{"formula": "Sc2AsSe", "case": "(11-20)-cut slab, about 10 Å thick ({110} on the underlying cubic axes), with Sm for the outermost Sc", "xc": "DFT (PBEsol)", "electron work function [eV]": 2.6}
{"formula": "CdSr2Ge2OS6", "sg": "P-421m, No. 113", "xc": "DFT (PBEsol)", "bulk modulus K [GPa]": 44}
{"formula": "Ti2HfScSb2", "sg": "I4mm, No. 107", "case": "molybdenum dopant on a titanium site, 1 in 10", "xc": "DFT-LDA", "remark": "doubtful: it includes the strain energy of another functional's geometry", "ΔE_sub [eV]": 0.5}
{"formula": "Ge2N2O", "sg": "Cm, No. 8", "case": "iridium dopant on a germanium site, 1 in 12", "xc": "r2SCAN meta-GGA", "total spin magnetic moment of the cell [Bohr magnetons]": 1, "maximum local spin moment [Bohr magnetons]": 0.424}
{"formula": "Ti6TaSiC4", "sg": "P-6m2", "case": "neutral C vacancy (site 1 of 2), 48-atom cell, from the pure elements", "xc": "DFT-LDA", "remark": "doubtful: it includes the strain energy of another functional's geometry", "formation energy E_f [eV]": 2.4}
{"formula": "H2InAsO5", "sg": "P-1, No. 2", "case": "cadmium dopant on an indium site, 1 in 4", "xc": "GW (G0W0 from r2SCAN)", "calculated E_gap (HOMO-LUMO) [eV]": 2.831}
{"formula": "Sc2SiS", "case": "(11-20) film, about 7 Å thick ({110} on the underlying cubic axes)", "xc": "DFT (PBEsol)", "electronic density of states near the Fermi level (within about 0.2 eV) [states/eV per atom]": 0.543}
{"formula": "Ru3LaBa4O12", "sg": "C2/m, No. 12", "xc": "r2SCAN meta-GGA", "electronic density of states near the Fermi level (within about 0.4 eV) [states/eV per atom]": 0.315, "spin polarization near the Fermi level [%]": -31.27, "maximum local spin moment [Bohr magnetons]": 1.401}